[r²SCAN] Ca2RuGa in R3m: lattice parameter a = 4.222 Å, cell parameter along the c axis = 22.13 Å, density ρ = 3.660 g cm⁻³, nearest-neighbor distance averaged over all atoms = 2.764 Å, average bond length from Ca to its 6 closest atoms = 3.094 Å
[MACE-MPA-0 (machine-learned potential)] Rh5Pd in P4/mmm, (110) surface, 3.8 Å film: surface energy per unit area = 2.09 J/m^2
[PBEsol] Ca₈PdAu₅ in I-4, tetragonal, Caᵢ (q = 0), relative to the pure elements, supercell of 28 atoms: ΔEf = 0.96 eV
[r²SCAN] La₃LuAl₄O₁₂ in Im-3m, cubic (remark: doubtful: the cell and its end members may not have kept one structure): mixing energy relative to LaAlO₃ and LuAlO₃ in the Pm-3m structure = 6.838 meV atom⁻¹
[HSE06] Sr₂ZrO₄ in Pbam, orthorhombic: formation energy = -3.20 eV atom⁻¹
[HSE06] In₃Ga₃P₂As₄ in P3m1, trigonal, Cd_In (next to 4 P), 1/9 substitution: ΔE_sub = 1.15 eV
[HSE06] Sb₄Te₃ in R-3m, rhombohedral, S_Te (3-fold site), 3.7% S substitution (remark: doubtful): calculated widest band gap in the vicinity of the Fermi level = 0.255 eV, calculated energy of the lowest unoccupied state relative to the highest occupied state = 0.255 eV
[r²SCAN] ZrTiSn in I4/mmm, tetragonal (remark: doubtful): lowest optical phonon frequency at Γ (imaginary shown as negative) = 87.90 cm^-1
[r²SCAN] Cs₃Au₂I in P4/mmm, tetragonal, Cl_I, 1/4 substitution: lattice parameter a = 4.373 Å, cell parameter along the c axis = 13.05 Å, mean dopant-site bond length (CN = 14) = 4.048 Å, atomic volume change ΔΩ/Ω0 = -2.418 %
[SevenNet-l3i5 (machine-learned potential)] CuAl2-type Ta₂Ni(100) slab, film 6.2 angstroms in thickness: surface energy per unit area = 2.33 J/m^2
[HSE06] InGa3Sb4 in P3m1: calculated widest band gap in the vicinity of the Fermi level = 0.333 eV, calculated energy of the lowest unoccupied state relative to the highest occupied state = 0.333 eV [expt.: Ga0.75In0.25Sb (alloy, F-43m): band gap = 0.5 eV (polycrystal, 300 K, electrical and optical)]
[HSE06+D3(BJ)] SnAsSe3 in P63mc, sheet, 3 layers: vacuum work function = 5.17 eV
[r²SCAN+D3(BJ)] NpSe₃ in P2₁/m, monoclinic, nanosheet, thickness 1 layer: net magnetic moment μ = 0.75 μ_B/atom
[r²SCAN] LaMnFeSi₂(100) slab in I-4m2, tetragonal, film 4.0 angstroms in thickness: N(E) within ~0.2 eV of EF = 0.388 states/eV per atom, spin polarization P close to the Fermi level = 59.56 %, highest spin moment of any atom = 3.852 μ_B
[LDA] YSi₃ in I4/mmm, tetragonal, yttrium-site vanadium (site 2 of 2), 1/8 substitution (remark: doubtful): total spin magnetic moment of the cell = 0.374 μ_B
[PET-OMAD-S (machine-learned potential)] RbAgHgTe₂(100) slab in C2/m, monoclinic, film 13.7 angstroms in thickness: surface energy per unit area = 0.15 J/m^2
[MACE-MPA-0 (machine-learned potential)] YNi₆Ge₆ in P-31m, trigonal, V_Ni (q = 0), relative to the pure elements, supercell of 39 atoms: ΔEf = 0.79 eV
[PBEsol] BaAu2GaSi in Cmme, Ni substituting for Au (4-fold site), 1 in 12: N(E) within ~0.4 eV of EF = 0.516 states/eV per atom
[r²SCAN] Ru₃Co in P6₃/mmc, hexagonal: N(E) within ~0.2 eV of EF = 0.928 states/eV per atom
[HISS] perovskite samarium scandate(100) slab, film 5.7 angstroms in thickness: IP = 7.19 eV
[MACE-MPA-0 (machine-learned potential)] Mg₅La₂Sc in I4/mmm, tetragonal: lowest optical phonon frequency at Γ (imaginary shown as negative) = 69.83 cm^-1
[PBEsol] La₄Ir₄ZnPd₃ in P2/m, monoclinic: calculated band gap = 0.00 eV
[r²SCAN] ScCu₄P₂(11-20) slab in R-3m, rhombohedral, film 5.9 angstroms in thickness: N(E) within ~0.2 eV of EF = 0.419 states/eV per atom
[TM] SrRh₂B₂N in I4/mmm, tetragonal: N(E) within ~0.4 eV of EF = 0.295 states/eV per atom
[PBEsol] Z-phase TaCrN in P4/nmm, (110) surface, 8.5 Å film: vacuum work function = 3.81 eV
[vdW-DF-cx] Sr₂PtZn₃Ga₄ in C222, orthorhombic: N(E) within ~0.4 eV of EF = 0.423 states/eV per atom
[PBEsol] Sr2TeS in P4/mmm: highest Γ-point phonon frequency of the simulation cell = 170.6 cm^-1, mixing energy relative to SrTe and SrS in the Fm-3m structure = 101.2 meV atom⁻¹
[v2-sregTM] PtPd₂Te₆ in P-3m1, trigonal: N(E) within ~0.4 eV of EF = 0.453 states/eV per atom
[r²SCAN] Mg₂CdHgTe₄(11-20) slab in P3m1, trigonal, film 11.4 angstroms in thickness: IP = 5.57 eV
[HSE06] InNH₅OF₄ in P-1, triclinic, V_F (q = 0) (site 1 of 4), supercell of 24 atoms: maximum host-atom displacement = 0.304 Å
[BLYP] NaHCN₂ in Pbcm, orthorhombic, V_N (q = 0) (3-fold site), relative to the pure elements, supercell of 40 atoms (remark: doubtful: it includes the strain energy of another functional's geometry): ΔEf = 2.58 eV
[OFR2] Au₇In₆Sn₂ in R3, rhombohedral, Ge_Sn (10-fold site), 1/4 substitution (remark: doubtful: it includes the strain energy of another functional's geometry): ΔE_sub = 0.20 eV